Calculations on an ordered monolayer of the carboxylic acid C13H26O2 (R-COOH → RCOO* + H*, R = dodecyl, H* on a surface anion) on bare α-Al₂O₃(0001) slab (Γ = 2.56 molecules nm⁻², 1/cell) with rev-vdW-DF2 yield a number of adsorbate–surface bonds averaged over the molecules of 2 per molecule and an avg. bond length, adsorbate O to substrate Al of 1.88 angstrom. With rev-vdW-DF2, we obtain for an ordered monolayer of the carboxylic acid C13H10O2 (R-COOH → RCOO* + ½ H2, R = biphenyl-4-yl) on clean iridium (111) surface (Γ = 5.24 molecules nm⁻², 2/cell) a number of adsorbate–surface bonds averaged over the molecules of 2 per molecule and an avg. bond length, adsorbate O to substrate Ir of 2.11 angstrom.